We ran PBEsol ΔSCF on r2SCAN+rVV10 geometries on an O atom (bonded to C and Ti) of intact adsorbed Ti(OMe)4 on HfO2 (amorphous, 6.7 surface OH per nm²) (adsorption density 0.84 nm⁻²) (remark: its lab check passed, but had no case like this; one small patch, and a learned potential made the glass; a bond of the surface opens) and found that its O 1s binding energy (referenced to the vacuum level of the adsorbate-free surface, calibrated to one measured line) is 536.47 eV and its O 1s binding energy shift relative to the substrate peak is 1.96 eV.